Relaxed structures from a DFT study of CH3CH2I adsorbed on Ru(0001) precovered with 3.1 Me-amd per nm²

They can include metastable forms and reference structures, such as a clean host or a free molecule. Learned potentials proposed many of the starting structures, and made any amorphous part.

A slab (C22H50IN10Ru100), relaxed in rev-vdW-DF2 with the first 50 atoms held:
183
Lattice="13.5531 0 0 -6.7765 11.7373 0 0 0 27.5" pbc="T T F"
Ru 0 1.565 6
Ru 2.711 1.565 6
Ru 5.421 1.565 6
Ru 8.132 1.565 6
Ru 10.842 1.565 6
Ru -1.355 3.912 6
Ru 1.355 3.912 6
Ru 4.066 3.912 6
Ru 6.777 3.912 6
Ru 9.487 3.912 6
Ru -2.711 6.26 6
Ru 0 6.26 6
Ru 2.711 6.26 6
Ru 5.421 6.26 6
Ru 8.132 6.26 6
Ru -4.066 8.607 6
Ru -1.355 8.607 6
Ru 1.355 8.607 6
Ru 4.066 8.607 6
Ru 6.776 8.607 6
Ru -5.421 10.955 6
Ru -2.711 10.955 6
Ru 0 10.955 6
Ru 2.711 10.955 6
Ru 5.421 10.955 6
Ru 1.355 0.782 8.138
Ru 4.066 0.782 8.138
Ru 6.777 0.782 8.138
Ru 9.487 0.782 8.138
Ru 12.198 0.782 8.138
Ru 0 3.13 8.138
Ru 2.711 3.13 8.138
Ru 5.421 3.13 8.138
Ru 8.132 3.13 8.138
Ru 10.843 3.13 8.138
Ru -1.355 5.477 8.138
Ru 1.355 5.477 8.138
Ru 4.066 5.477 8.138
Ru 6.777 5.477 8.138
Ru 9.487 5.477 8.138
Ru -2.711 7.825 8.138
Ru 0 7.825 8.138
Ru 2.711 7.825 8.138
Ru 5.421 7.825 8.138
Ru 8.132 7.825 8.138
Ru -4.066 10.172 8.138
Ru -1.355 10.172 8.138
Ru 1.355 10.172 8.138
Ru 4.066 10.172 8.138
Ru 6.777 10.172 8.138
Ru -0.01 1.559 10.277
Ru 2.715 1.56 10.255
Ru 5.416 1.568 10.262
Ru 8.132 1.573 10.258
Ru 10.85 1.567 10.267
Ru -1.356 3.918 10.29
Ru 1.353 3.915 10.258
Ru 4.07 3.915 10.267
Ru 6.775 3.912 10.256
Ru 9.491 3.923 10.278
Ru -2.699 6.243 10.274
Ru -0.003 6.255 10.268
Ru 2.707 6.261 10.274
Ru 5.417 6.262 10.263
Ru 8.132 6.261 10.283
Ru -4.073 8.618 10.274
Ru -1.36 8.615 10.268
Ru 1.378 8.608 10.273
Ru 4.062 8.606 10.283
Ru 6.782 8.61 10.289
Ru -5.418 10.944 10.292
Ru -2.704 10.948 10.275
Ru 2.704 10.942 10.283
Ru 5.423 10.949 10.284
Ru 0 10.955 10.274
Ru 1.368 0.792 12.338
Ru 4.068 0.817 12.299
Ru 9.48 0.799 12.29
Ru 12.184 0.774 12.331
Ru 0.014 3.119 12.343
Ru 2.747 3.145 12.319
Ru 5.395 3.135 12.307
Ru 8.115 3.131 12.294
Ru 4.051 5.448 12.309
Ru 1.384 5.466 12.303
Ru -2.678 7.836 12.291
Ru 0.013 7.792 12.28
Ru 5.422 7.802 12.308
Ru 6.766 0.81 12.385
Ru 10.808 3.152 12.394
Ru -1.327 5.439 12.408
Ru 6.758 5.467 12.413
Ru 9.453 5.518 12.357
Ru 2.749 7.806 12.43
Ru 8.14 7.769 12.368
Ru 6.807 10.126 12.398
Ru -4.06 10.21 12.395
Ru -1.306 10.182 12.353
Ru 1.298 10.194 12.361
Ru 4.021 10.177 12.399
N 8.95 6.682 14.226
H -2.986 8.097 14.241
N -0.099 10.095 14.246
H -0.419 7.994 14.255
N 7.168 9.656 14.434
H 10.65 0.517 14.462
N 6.732 0.655 14.473
N 10.655 3.485 14.469
N -1.199 5.053 14.477
N 6.953 5.542 14.512
H 0.63 6.028 14.526
N 2.968 7.949 14.529
H 5.416 8.512 14.503
N 3.494 10.204 14.454
N -4.236 10.497 14.468
H -2.506 11.66 14.529
H 9.035 2.182 14.556
I 0.193 1.621 14.665
H 6.67 2.713 14.685
H 5.076 4.687 14.825
H 2.935 5.877 14.752
C -3.503 7.361 14.915
C 8.028 6.085 15.049
C -0.195 8.828 14.961
C -0.036 11.207 15.047
C -2.052 4.263 15.14
C -5.32 10.085 15.123
C 9.598 2.843 15.231
H 2.524 3.855 15.205
C -0.085 5.588 15.238
C 6.162 8.94 15.194
C 3.162 9.116 15.155
C -3.176 11.132 15.229
C 3.623 11.455 15.181
C 6.561 1.823 15.318
H 3.444 2.364 15.33
H -2.745 6.664 15.3
C 5.915 5.074 15.42
C 2.913 6.773 15.387
H 0.726 8.559 15.495
H 8.886 3.58 15.641
H 9.467 0.004 15.697
H -3.865 8.018 15.724
H -1.053 8.808 15.662
H 5.552 1.844 15.769
H 0.445 4.81 15.814
H 6.589 8.101 15.768
H -2.562 10.385 15.768
C 2.83 3.067 15.918
H -0.385 6.394 15.938
H 5.628 9.605 15.894
H 4.45 11.438 15.921
H 3.223 0.133 15.956
H 1.997 6.732 16.004
H 7.302 1.879 16.136
H 9.984 2.229 16.066
H 6.263 4.27 16.09
H 5.55 5.898 16.058
H 3.769 6.731 16.08
C 1.646 2.394 16.53
C 8.232 6.051 16.548
C -5.384 10.098 16.637
C 0 11.111 16.555
H 3.491 3.545 16.668
C -2.044 4.223 16.656
C 3.069 9.163 16.669
H 9.278 6.203 16.829
H 0.135 10.09 16.919
H -1.549 3.302 17.01
H 7.901 5.089 16.963
H 2.224 8.565 17.041
H 7.892 9.11 17.029
H 2.959 10.181 17.049
H -6.162 10.803 16.977
H -0.932 11.51 16.99
H 0.819 11.725 16.959
H 1.835 1.456 17.065
H 0.952 3.042 17.079
H 10.489 4.214 17.058
H -1.516 5.077 17.093
H 7.633 6.827 17.055
H 3.977 8.734 17.125
H -4.435 10.385 17.098

A slab (C22H50IN10Ru100), relaxed in rev-vdW-DF2 with the first 50 atoms held:
183
Lattice="13.5531 0 0 -6.7765 11.7373 0 0 0 27.5" pbc="T T F"
Ru 0 1.565 6
Ru 2.711 1.565 6
Ru 5.421 1.565 6
Ru 8.132 1.565 6
Ru 10.842 1.565 6
Ru -1.355 3.912 6
Ru 1.355 3.912 6
Ru 4.066 3.912 6
Ru 6.777 3.912 6
Ru 9.487 3.912 6
Ru -2.711 6.26 6
Ru 0 6.26 6
Ru 2.711 6.26 6
Ru 5.421 6.26 6
Ru 8.132 6.26 6
Ru -4.066 8.607 6
Ru -1.355 8.607 6
Ru 1.355 8.607 6
Ru 4.066 8.607 6
Ru 6.776 8.607 6
Ru -5.421 10.955 6
Ru -2.711 10.955 6
Ru 0 10.955 6
Ru 2.711 10.955 6
Ru 5.421 10.955 6
Ru 1.355 0.782 8.138
Ru 4.066 0.782 8.138
Ru 6.777 0.782 8.138
Ru 9.487 0.782 8.138
Ru 12.198 0.782 8.138
Ru 0 3.13 8.138
Ru 2.711 3.13 8.138
Ru 5.421 3.13 8.138
Ru 8.132 3.13 8.138
Ru 10.843 3.13 8.138
Ru -1.355 5.477 8.138
Ru 1.355 5.477 8.138
Ru 4.066 5.477 8.138
Ru 6.777 5.477 8.138
Ru 9.487 5.477 8.138
Ru -2.711 7.825 8.138
Ru 0 7.825 8.138
Ru 2.711 7.825 8.138
Ru 5.421 7.825 8.138
Ru 8.132 7.825 8.138
Ru -4.066 10.172 8.138
Ru -1.355 10.172 8.138
Ru 1.355 10.172 8.138
Ru 4.066 10.172 8.138
Ru 6.777 10.172 8.138
Ru -0.009 1.558 10.277
Ru 2.716 1.56 10.255
Ru 5.416 1.568 10.261
Ru 8.132 1.571 10.258
Ru 10.851 1.566 10.267
Ru -1.357 3.916 10.289
Ru 1.353 3.915 10.259
Ru 4.069 3.915 10.267
Ru 6.776 3.911 10.256
Ru 9.492 3.92 10.277
Ru -2.7 6.242 10.275
Ru -0.002 6.256 10.267
Ru 2.708 6.26 10.274
Ru 5.416 6.261 10.263
Ru 8.133 6.26 10.283
Ru -4.072 8.617 10.272
Ru -1.36 8.615 10.267
Ru 1.378 8.609 10.273
Ru 4.063 8.605 10.283
Ru 6.783 8.61 10.29
Ru -5.417 10.942 10.293
Ru -2.704 10.948 10.275
Ru 2.704 10.941 10.283
Ru 5.424 10.948 10.286
Ru 0 10.956 10.276
Ru 1.369 0.79 12.338
Ru 4.069 0.817 12.299
Ru 9.48 0.797 12.29
Ru 12.188 0.773 12.332
Ru 0.015 3.118 12.344
Ru 2.745 3.146 12.322
Ru 5.395 3.134 12.306
Ru 8.115 3.129 12.293
Ru 1.384 5.468 12.303
Ru 4.052 5.45 12.309
Ru -2.676 7.837 12.291
Ru 0.013 7.793 12.278
Ru 5.423 7.801 12.308
Ru 6.765 0.812 12.386
Ru 10.806 3.151 12.393
Ru -1.327 5.437 12.402
Ru 6.761 5.465 12.408
Ru 9.447 5.508 12.353
Ru 2.75 7.807 12.432
Ru 8.152 7.77 12.37
Ru 6.809 10.124 12.402
Ru -4.056 10.208 12.397
Ru -1.306 10.182 12.356
Ru 1.298 10.197 12.364
Ru 4.021 10.177 12.398
N 8.968 6.637 14.222
H -2.581 7.398 14.234
H -0.307 7.994 14.267
N -0.096 10.108 14.253
H 10.599 0.536 14.437
N 7.172 9.645 14.444
N 3.48 10.214 14.447
N 6.727 0.668 14.476
N 10.647 3.489 14.467
N -1.202 5.05 14.473
N 6.939 5.558 14.508
H 0.62 6.036 14.522
N 2.958 7.958 14.534
H 5.428 8.486 14.493
N -4.237 10.495 14.463
H 9.003 2.218 14.551
H -2.542 11.713 14.552
I 0.185 1.612 14.662
H 6.682 2.728 14.692
H 5.125 4.565 14.787
H 2.905 5.887 14.775
C -3.462 7.269 14.916
C 7.986 6.146 15.047
C -0.184 8.845 14.974
H 2.527 3.781 15.055
C -2.055 4.264 15.137
C -5.315 10.075 15.127
C -0.048 11.221 15.052
C 9.575 2.871 15.227
C -0.095 5.597 15.234
C 6.144 8.948 15.197
C 3.154 9.128 15.155
C -3.192 11.139 15.237
C 3.595 11.473 15.164
C 6.562 1.837 15.322
H -3.72 8.257 15.325
H 3.497 2.368 15.443
C 5.891 5.067 15.394
C 2.879 6.79 15.399
H 8.873 3.622 15.633
H 0.711 8.621 15.569
H -1.084 8.793 15.618
H 9.44 0.009 15.69
H -3.044 6.628 15.711
H -2.551 10.395 15.748
H 5.552 1.867 15.769
H 0.438 4.83 15.818
H 6.552 8.136 15.82
H 5.576 9.638 15.841
C 2.822 3.112 15.892
H 5.408 5.899 15.932
H -0.406 6.407 15.926
H 4.433 11.479 15.891
H 3.187 0.099 15.995
H 1.954 6.766 16.003
H 7.3 1.884 16.143
H 9.945 2.249 16.064
H 6.274 4.353 16.144
H 3.721 6.747 16.11
C 1.638 2.472 16.532
C 8.136 6.285 16.545
H 3.417 3.729 16.595
C -5.326 10.123 16.641
C -0.032 11.132 16.561
C -2.036 4.215 16.652
C 3.073 9.179 16.669
H 8.559 7.26 16.818
H 8.822 5.518 16.942
H 0.031 10.107 16.935
H 0.936 3.14 17.043
H -1.537 3.291 16.995
H -5.569 11.146 16.975
H -0.939 11.595 16.983
H 0.823 11.694 16.97
H 1.823 1.558 17.107
H 10.501 4.197 17.064
H -1.507 5.066 17.093
H 7.18 6.169 17.065
H 2.209 8.616 17.05
H 3.967 8.714 17.118
H 7.476 9.457 17.074
H -4.347 9.864 17.068
H 3.007 10.201 17.051

A slab (C22H50IN10Ru100), relaxed in rev-vdW-DF2 with the first 50 atoms held:
183
Lattice="13.5531 0 0 -6.7765 11.7373 0 0 0 27.5" pbc="T T F"
Ru 0 1.565 6
Ru 2.711 1.565 6
Ru 5.421 1.565 6
Ru 8.132 1.565 6
Ru 10.842 1.565 6
Ru -1.355 3.912 6
Ru 1.355 3.912 6
Ru 4.066 3.912 6
Ru 6.777 3.912 6
Ru 9.487 3.912 6
Ru -2.711 6.26 6
Ru 0 6.26 6
Ru 2.711 6.26 6
Ru 5.421 6.26 6
Ru 8.132 6.26 6
Ru -4.066 8.607 6
Ru -1.355 8.607 6
Ru 1.355 8.607 6
Ru 4.066 8.607 6
Ru 6.776 8.607 6
Ru -5.421 10.955 6
Ru -2.711 10.955 6
Ru 0 10.955 6
Ru 2.711 10.955 6
Ru 5.421 10.955 6
Ru 1.355 0.782 8.138
Ru 4.066 0.782 8.138
Ru 6.777 0.782 8.138
Ru 9.487 0.782 8.138
Ru 12.198 0.782 8.138
Ru 0 3.13 8.138
Ru 2.711 3.13 8.138
Ru 5.421 3.13 8.138
Ru 8.132 3.13 8.138
Ru 10.843 3.13 8.138
Ru -1.355 5.477 8.138
Ru 1.355 5.477 8.138
Ru 4.066 5.477 8.138
Ru 6.777 5.477 8.138
Ru 9.487 5.477 8.138
Ru -2.711 7.825 8.138
Ru 0 7.825 8.138
Ru 2.711 7.825 8.138
Ru 5.421 7.825 8.138
Ru 8.132 7.825 8.138
Ru -4.066 10.172 8.138
Ru -1.355 10.172 8.138
Ru 1.355 10.172 8.138
Ru 4.066 10.172 8.138
Ru 6.777 10.172 8.138
Ru 0 1.556 10.262
Ru 2.714 1.575 10.292
Ru 5.42 1.567 10.283
Ru 8.132 1.563 10.265
Ru 10.84 1.56 10.268
Ru -1.362 3.903 10.264
Ru 1.35 3.912 10.274
Ru 4.067 3.896 10.275
Ru 6.771 3.916 10.277
Ru 9.487 3.911 10.267
Ru -2.728 6.273 10.267
Ru 0.011 6.26 10.27
Ru 2.697 6.262 10.269
Ru 5.428 6.263 10.268
Ru 8.133 6.266 10.274
Ru -4.069 8.604 10.297
Ru -1.364 8.605 10.276
Ru 1.348 8.6 10.265
Ru 4.067 8.607 10.274
Ru 6.777 8.606 10.279
Ru 5.413 10.949 10.279
Ru -5.422 10.954 10.274
Ru -2.712 10.965 10.286
Ru 0 10.956 10.266
Ru 2.716 10.952 10.283
Ru 1.35 0.783 12.307
Ru 6.805 0.776 12.303
Ru 12.21 0.794 12.301
Ru 8.155 3.15 12.307
Ru 10.811 3.139 12.306
Ru -1.386 5.439 12.287
Ru 9.475 5.448 12.319
Ru 4.104 5.51 12.296
Ru 6.784 5.479 12.317
Ru 2.69 7.8 12.31
Ru 5.396 7.793 12.316
Ru 1.348 10.142 12.3
Ru -4.059 10.198 12.316
Ru 4.065 0.818 12.414
Ru 9.49 0.768 12.415
Ru -0.028 3.108 12.389
Ru 5.441 3.122 12.403
Ru 2.642 3.169 12.368
Ru 1.383 5.452 12.377
Ru -2.66 7.832 12.385
Ru -0.017 7.808 12.366
Ru 8.119 7.833 12.416
Ru -1.328 10.171 12.385
Ru 4.027 10.158 12.396
Ru 6.795 10.169 12.388
N 2.023 4.404 14.247
N -1.4 7.705 14.227
H 3.978 5.269 14.349
H -1.815 5.609 14.289
N 9.59 0.574 14.517
N 4.01 1.112 14.504
N 5.474 2.919 14.496
N 0.015 3.267 14.477
N 8.015 8.036 14.506
N -1.035 9.987 14.46
N 6.97 10.112 14.468
N 3.708 10.162 14.476
H 12.471 0.016 14.584
H 6.336 0.253 14.598
H 7.129 4.189 14.625
H 4.736 8.335 14.628
H -4.015 11.176 14.63
H 11.779 2.213 14.659
H 9.104 2.597 14.698
H 8.777 6.096 14.701
C -1.395 6.422 14.936
C 1.011 3.916 15.041
C 3.083 5.086 14.99
C -1.025 8.781 14.992
C 7.604 9.144 15.139
C 4.684 2.065 15.16
C 4.081 8.978 15.241
C -0.379 11.065 15.193
C 3.174 11.189 15.151
C 6.48 11.274 15.191
C 3.199 0.199 15.298
C 9.111 1.691 15.325
C -1.099 2.804 15.297
C 6.309 3.832 15.271
H -0.387 6.125 15.262
C 8.587 6.98 15.332
H 0.687 10.839 15.349
H 0.49 0.294 15.355
H 2.762 6.075 15.363
H 3.197 8.364 15.509
H 5.755 4.731 15.605
H 8.076 1.531 15.683
H -1.687 3.648 15.705
H 2.362 0.719 15.801
H 3.461 4.483 15.83
H -2.082 6.423 15.805
H -4 7.28 15.78
H -0.771 2.163 16.135
H 7.904 6.676 16.148
H -2.992 11.403 16.07
H 9.758 1.896 16.198
H 6.765 3.352 16.155
H 4.638 9.222 16.164
H 6.026 11.014 16.165
H -0.854 11.264 16.171
H 0.452 7.971 16.31
C -0.499 8.529 16.383
C 1.06 4.144 16.534
C 7.901 9.294 16.617
C 4.582 2.154 16.671
C 2.975 11.06 16.651
H 1.365 5.174 16.769
H -4.619 8.982 16.827
H -0.307 9.455 16.932
H 2.625 10.05 16.905
H 9.015 0.039 17.03
H 3.593 1.839 17.023
H 4.763 3.171 17.035
H 1.801 3.479 17.011
H 0.09 3.959 17.005
H -1.19 7.914 16.976
H -5.762 10.328 16.955
H 5.322 1.495 17.159
H 7.242 8.654 17.228
H 3.92 11.23 17.197
H 2.246 7.603 17.75
I 5.185 6.35 18.16
H 4.273 8.806 18.679
C 2.455 7.602 18.829
C 3.92 7.859 19.102
H 2.129 6.638 19.242
H 1.848 8.398 19.293
H 4.176 7.812 20.166

A slab (C22H50IN10Ru100), relaxed in rev-vdW-DF2 with the first 50 atoms held:
183
Lattice="13.5531 0 0 -6.7765 11.7373 0 0 0 27.5" pbc="T T F"
Ru 0 1.565 6
Ru 2.711 1.565 6
Ru 5.421 1.565 6
Ru 8.132 1.565 6
Ru 10.842 1.565 6
Ru -1.355 3.912 6
Ru 1.355 3.912 6
Ru 4.066 3.912 6
Ru 6.777 3.912 6
Ru 9.487 3.912 6
Ru -2.711 6.26 6
Ru 0 6.26 6
Ru 2.711 6.26 6
Ru 5.421 6.26 6
Ru 8.132 6.26 6
Ru -4.066 8.607 6
Ru -1.355 8.607 6
Ru 1.355 8.607 6
Ru 4.066 8.607 6
Ru 6.776 8.607 6
Ru -5.421 10.955 6
Ru -2.711 10.955 6
Ru 0 10.955 6
Ru 2.711 10.955 6
Ru 5.421 10.955 6
Ru 1.355 0.782 8.138
Ru 4.066 0.782 8.138
Ru 6.777 0.782 8.138
Ru 9.487 0.782 8.138
Ru 12.198 0.782 8.138
Ru 0 3.13 8.138
Ru 2.711 3.13 8.138
Ru 5.421 3.13 8.138
Ru 8.132 3.13 8.138
Ru 10.843 3.13 8.138
Ru -1.355 5.477 8.138
Ru 1.355 5.477 8.138
Ru 4.066 5.477 8.138
Ru 6.777 5.477 8.138
Ru 9.487 5.477 8.138
Ru -2.711 7.825 8.138
Ru 0 7.825 8.138
Ru 2.711 7.825 8.138
Ru 5.421 7.825 8.138
Ru 8.132 7.825 8.138
Ru -4.066 10.172 8.138
Ru -1.355 10.172 8.138
Ru 1.355 10.172 8.138
Ru 4.066 10.172 8.138
Ru 6.777 10.172 8.138
Ru -0.01 1.561 10.277
Ru 2.711 1.562 10.259
Ru 5.42 1.562 10.273
Ru 8.129 1.564 10.283
Ru 10.837 1.572 10.286
Ru -1.363 3.922 10.294
Ru 1.353 3.919 10.256
Ru 4.07 3.913 10.267
Ru 6.774 3.91 10.263
Ru 9.491 3.919 10.29
Ru -2.704 6.249 10.272
Ru -0.003 6.272 10.276
Ru 2.711 6.253 10.261
Ru 5.418 6.261 10.256
Ru 8.132 6.261 10.282
Ru -4.076 8.626 10.274
Ru -1.351 8.601 10.268
Ru 1.357 8.607 10.277
Ru 4.07 8.606 10.258
Ru 6.785 8.609 10.277
Ru -5.419 10.95 10.288
Ru -2.716 10.956 10.266
Ru 0.013 10.974 10.272
Ru 2.695 10.957 10.283
Ru 5.427 10.963 10.266
Ru 1.354 0.8 12.342
Ru 4.073 0.807 12.302
Ru 12.187 0.776 12.332
Ru 0.014 3.133 12.339
Ru 2.744 3.147 12.326
Ru 5.393 3.131 12.308
Ru 8.111 3.143 12.309
Ru 1.39 5.461 12.3
Ru 4.057 5.453 12.306
Ru -2.682 7.843 12.29
Ru 5.412 7.809 12.291
Ru -1.376 10.197 12.277
Ru 4.079 10.156 12.289
Ru 9.468 0.741 12.397
Ru 6.78 0.82 12.431
Ru 10.814 3.18 12.398
Ru -1.317 5.465 12.398
Ru 6.759 5.469 12.409
Ru 9.448 5.521 12.367
Ru 2.734 7.798 12.388
Ru 8.141 7.777 12.354
Ru 0.034 7.86 12.356
Ru 1.35 10.11 12.367
Ru 6.78 10.13 12.398
Ru -4.085 10.213 12.4
N 8.886 6.787 14.219
H -3.002 8.139 14.232
N 0.573 8.932 14.256
H -1.356 9.821 14.268
N 9.221 0.23 14.441
N 10.588 3.718 14.445
H 4.4 11.237 14.431
N 7.012 0.921 14.532
H 8.709 2.795 14.494
N -1.158 5.154 14.463
N 6.933 5.575 14.509
N 2.59 7.832 14.477
N 7.002 9.811 14.469
N -4.349 10.51 14.47
H -2.59 11.605 14.517
H 0.739 6.023 14.553
H 5.082 9.018 14.551
I 0.119 1.681 14.655
H 4.358 6.773 14.693
H 5.206 1.938 14.776
H 5.168 4.5 14.788
H 3.109 2.683 14.928
C -3.555 7.439 14.912
C 7.969 6.186 15.047
C -0.565 9.487 14.977
C -2.058 4.424 15.126
C 1.56 8.415 15.054
C -5.453 10.16 15.137
C 8.118 0.493 15.151
C 9.473 3.173 15.198
C -0.078 5.735 15.238
C 5.929 9.195 15.23
C -3.324 11.199 15.231
C 3.588 11.424 15.156
H -2.83 6.719 15.318
C 3.525 7.111 15.323
C 5.968 1.45 15.398
C 5.985 4.914 15.396
H 2.489 4.224 15.513
H 6.229 8.217 15.647
H -1.069 8.731 15.61
H -0.308 10.365 15.584
H -3.898 8.121 15.709
H 3.356 10.472 15.662
H 3.051 0.303 15.818
H 9.785 2.327 15.83
H 8.98 3.928 15.832
H 3.052 6.219 15.772
H -0.406 6.655 15.76
H 10.782 0.397 15.899
C 2.769 3.216 15.851
H 6.464 4.082 15.936
H -2.772 10.527 15.919
H 5.471 0.666 15.998
H 0.334 5.038 15.988
H 6.365 2.191 16.113
H 5.554 5.604 16.143
H 3.931 7.73 16.143
H 5.569 9.835 16.058
C 1.636 2.518 16.515
H 3.665 3.307 16.496
C 8.172 6.247 16.543
C -2.013 4.385 16.64
C 1.485 8.457 16.564
C 8.123 0.382 16.664
C -5.474 10.2 16.653
H 9.223 6.08 16.811
H 7.9 7.241 16.935
H 0.612 8.996 16.941
H 1.865 1.573 17.019
H -1.214 3.698 16.966
H 1.459 7.435 16.975
H 2.384 8.936 16.982
H -5.959 11.129 17
H 2.164 11.493 17.033
H 0.402 11.708 17.046
H 8.237 1.379 17.124
H 0.939 3.134 17.092
H 10.606 4.024 17.078
H -1.787 5.372 17.071
H 7.563 5.507 17.071
H 7.501 9.366 17.069
H -4.468 10.164 17.085
